Calculated properties

formula  system  method  remark  transition-state energy (relative to the separated reactants) [eV]  activation barrier (from the adsorbed state) [eV]  shift of the transition-state energy by the inhibitor (inhibited less uninhibited surface, each at its best site) [eV]
model SiOCH: methylated a-SiO2, 2.8 Si-CH3 nm⁻², 1.4 OH nm⁻²  reaction O-H* + RuCpEt(CO)2 → O-Ru(C5H5)(CO)2* + C2H6 (RuCpEt(CO)2 = dicarbonyl(cyclopentadienyl)(ethyl)ruthenium) at a full inhibitor layer of (dimethylamino)trimethylsilane (bound by SiMe3(NMe2) + H* → SiC3H9* + C2H7N; 0.7 per nm²), A = 1.45 nm² per cell  ωB97M-V//r²SCAN+rVV10  not checked against measurements; a higher saddle may lie on the way; an unconfirmed saddle; one patch of a glass that a learned potential made; the slab may have a lower form  2.12  2.81  1.38